Calculations on cubic Sn₃Ge₅ (P4̄3m, #215) with r2SCAN yield a density of states within about 0.2 eV of the Fermi level of 0.059 states/eV per atom.

Calculations on orthorhombic ZrHfN₂ (Pmmn, #59) with LDA yield a density of states within about 0.2 eV of the Fermi level of 0.311 states/eV per atom.

Calculations on V2Sn (I4/mmm) with rev-vdW-DF2 yield a density of states within about 0.2 eV of the Fermi level of 0.682 states/eV per atom and a mean Fermi velocity of 3.209 10⁵ m/s.

With r2SCAN, we obtain for tetragonal CaPdZnGa₂ (I4̄m2, #119) a density of states within about 0.2 eV of the Fermi level of 0.442 states/eV per atom, a Drude plasma energy (mean over directions) of 6.248 eV, a Drude plasma energy (in the basal plane) of 6.204 eV, a Drude plasma energy (along c) of 6.335 eV, a resistivity times mean free path, ρλ (mean over directions) of 10.48 10⁻¹⁶ Ω m² and a resistivity times mean free path, ρλ (in the basal plane) of 10.05 10⁻¹⁶ Ω m².

With HSE06, we obtain for tetragonal ScZrN₂ (P4/mmm, #123) (-1.5% uniaxial strain along [110], other dimensions held) a density of states within about 0.2 eV of the Fermi level of 0.181 states/eV per atom, a mean Fermi velocity of 10.61 10⁵ m/s, an energy relative to the unstrained cell of 4.367 meV/atom and a uniaxial stress, positive in tension of -8.534 GPa.

With BEEF-vdW, we obtain for orthorhombic Sr₂AgGa (Amm2, #38) (remark: doubtful: it relaxed to a cell whose proportions differ from the given one's by over 8%) a density of states within about 0.2 eV of the Fermi level of 0.871 states/eV per atom and a mean Fermi velocity of 3.611 10⁵ m/s.

Calculations on Sc2ZrN2 (Immm) with HSE06 yield a density of states within about 0.2 eV of the Fermi level of 0.396 states/eV per atom.

Calculations on Fe3CoB2 (Fmm2) with HSE06 yield a density of states within about 0.2 eV of the Fermi level of 0.302 states/eV per atom, a spin polarisation near the Fermi level of -19.32 % and a largest spin moment on one atom of 3.102 μB.

Calculations on MoNAs (Cmc21) with vdW-DF3-opt2 yield a density of states within about 0.2 eV of the Fermi level of 0.288 states/eV per atom.

With AM05, we obtain for tetragonal Hf₂Au₃Li (P4mm, #99) a density of states within about 0.2 eV of the Fermi level of 0.560 states/eV per atom.

With WC, we obtain for RuAl5 (P-3m1) a density of states within about 0.2 eV of the Fermi level of 0.461 states/eV per atom.

With HSE06, we obtain for Hf3TaC (Pm-3m) a density of states within about 0.2 eV of the Fermi level of 0.955 states/eV per atom, a shear modulus (Hill average) of 85.54 GPa, a Young's modulus (Hill average) of 218.4 GPa, an elastic constant C11 of 275.9 GPa, an elastic constant C12 of 106.4 GPa and an elastic constant C44 of 86.05 GPa.

Calculations on TaAu (Pmmn) with vdW-DF-cx yield a density of states within about 0.2 eV of the Fermi level of 0.475 states/eV per atom and a mean Fermi velocity of 4.336 10⁵ m/s.

With r2SCAN, we obtain for hexagonal Zr₂Si (P6₃/mmc, #194) a density of states within about 0.2 eV of the Fermi level of 0.316 states/eV per atom, a Drude plasma energy (mean over directions) of 2.125 eV, a Drude plasma energy (along c) of 2.879 eV and a resistivity times mean free path, ρλ (mean over directions) of 43.84 10⁻¹⁶ Ω m².

Calculations on hexagonal AgCu₂Sn₂ (P6̄m2, #187) with HSE03 yield a density of states within about 0.2 eV of the Fermi level of 0.324 states/eV per atom.

Calculations on trigonal MoGeAs (P3₂12, #153) with BEEF-vdW yield a density of states within about 0.2 eV of the Fermi level of 0.715 states/eV per atom.